DFT results

- LaOI in P4/nmm, (001) surface: r2SCAN+rVV10 IP 6.82 eV